{"compound": "MgO", "space_group": "Fm-3m", "system": "Al on Mg's site next to interstitial H, charge +1, spin 1/2, about Cs symmetry, nucleus: Mg with 1 H at 1.87 Å and 6 O at 2.07 to 2.20 Å, 1.87 Å from the atom with the most spin, mean of 2 alike", "method": "hybrid DFT (HSE06)", "remark": "this charge is never the stable one; the isotropic part lacks core polarization", "²⁵Mg Fermi contact term a_iso [MHz]": 2.11, "b(²⁵Mg) = (A∥ − a)/2 [MHz]": -0.74}
{"compound": "alpha-Al₂O₃", "space_group": "R-3c, rhombohedral", "system": "Mg–Ga complex (Mg_Al–Ga_Al), charge 0, spin 1/2, about C1 symmetry, nucleus: Mg with 6 O at 1.94 to 2.07 Å, part of the defect, 2.02 Å from the atom with the most spin", "method": "hybrid DFT (HSE06)", "remark": "the isotropic part lacks core polarization", "²⁵Mg Fermi contact term a_iso [MHz]": 2.02, "b(²⁵Mg) = (A∥ − a)/2 [MHz]": -0.34}
{"compound": "monoclinic ZrO2", "space_group": "P21/c", "system": "Mg on Zr's site next to Ta on Zr's site, charge 0, spin 1/2, about C1 symmetry, nucleus: Mg with 6 O at 2.08 to 2.24 Å, part of the defect, 2.18 Å from the atom with the most spin", "method": "DD-PBE0 on HSE06 geometries", "remark": "this charge is never the stable one; the isotropic part lacks core polarization", "²⁵Mg Fermi contact term a_iso [MHz]": 2.11, "b(²⁵Mg) = (A∥ − a)/2 [MHz]": -0.26}
{"compound": "wurtzite AlN", "space_group": "P63mc", "system": "C on N's site next to Mg on Al's site, charge -1, spin 1/2, about C3v symmetry, nucleus: Mg with 3 N at 2.01 to 2.02 Å and 1 C at 2.16 Å, part of the defect, 2.16 Å from the atom with the most spin", "method": "r2SCAN on HSE06 geometries", "remark": "the isotropic part lacks core polarization", "²⁵Mg Fermi contact term a_iso [MHz]": -12.6, "b(²⁵Mg) = (A∥ − a)/2 [MHz]": -3.83}
{"compound": "4H-SiC", "system": "Sc–Mg complex (Sc_Si–Mg_Si), 4H polytype, charge +1, spin 2, on the hexagonal site of Si and the quasi-cubic site of Si, about Cs symmetry, nucleus: Mg with 4 C at 2.09 to 2.15 Å, part of the defect, 5.08 Å from the atom with the most spin", "method": "r2SCAN on HSE06 geometries", "remark": "the ground state is unsure; the isotropic part lacks core polarization", "²⁵Mg Fermi contact term a_iso [MHz]": 4.21, "b(²⁵Mg) = (A∥ − a)/2 [MHz]": 0.29}
{"compound": "hafnium zirconium oxide (HfZrO₄)", "space_group": "Pc, monoclinic", "system": "Si–Mg complex (Si_Hf–Mg_Hf), polar orthorhombic phase, Hf and Zr in alternate (001) planes, charge -1, spin 1/2, about C1 symmetry, nucleus: Mg with 6 O at 2.02 to 2.42 Å, part of the defect, 5.24 Å from the atom with the most spin", "method": "hybrid DFT (HSE06)", "remark": "this charge is never the stable one; the isotropic part lacks core polarization", "²⁵Mg Fermi contact term a_iso [MHz]": 0.07, "b(²⁵Mg) = (A∥ − a)/2 [MHz]": -0.04}
{"compound": "wurtzite GaN", "space_group": "P63mc", "system": "Li on Ga's site next to Mg on Ga's site, charge -1, spin 1, about Cs symmetry, nucleus: Mg with 4 N at 2.02 to 2.05 Å, part of the defect, 2.04 Å from the atom with the most spin", "method": "PBEsol on HSE06 geometries", "remark": "the isotropic part lacks core polarization", "²⁵Mg Fermi contact term a_iso [MHz]": 1.69, "b(²⁵Mg) = (A∥ − a)/2 [MHz]": -0.31}
{"compound": "β-Si₃N₄", "space_group": "P6₃/m, hexagonal", "system": "Mg–C complex (Mg_Si–C_N), charge 0, spin 1/2, on the N site with 3 Si at a mean 1.73 Å, about C1 symmetry, nucleus: Mg with 3 N at 1.90 to 1.92 Å and 1 C at 2.27 Å, part of the defect, 2.27 Å from the atom with the most spin", "method": "PBEsol on HSE06 geometries", "remark": "the isotropic part lacks core polarization", "²⁵Mg Fermi contact term a_iso [MHz]": -4.90, "b(²⁵Mg) = (A∥ − a)/2 [MHz]": -1.94}
{"compound": "bixbyite In₂O₃", "space_group": "Ia-3, cubic", "system": "N–Mg complex (N_O–Mg_In), charge +1, spin 1/2, on the In site with 6 O at a mean 2.19 Å, about C1 symmetry, nucleus: Mg with 5 O at 2.02 to 2.12 Å and 1 N at 2.34 Å, part of the defect, 2.34 Å from the atom with the most spin", "method": "hybrid DFT (HSE06)", "remark": "the isotropic part lacks core polarization", "²⁵Mg Fermi contact term a_iso [MHz]": 4.84, "b(²⁵Mg) = (A∥ − a)/2 [MHz]": -0.31}
{"compound": "c-BN", "system": "Mg–Mg complex (Mg_B–Mg_B), charge 0, spin 1, about C2v symmetry, nucleus: Mg with 4 N at 1.81 to 1.86 Å, part of the defect, 1.86 Å from the atom with the most spin, mean of 2 alike", "method": "r2SCAN on HSE06 geometries", "remark": "probably depends on the cell's size; the isotropic part lacks core polarization", "²⁵Mg Fermi contact term a_iso [MHz]": 3.72, "b(²⁵Mg) = (A∥ − a)/2 [MHz]": -0.59}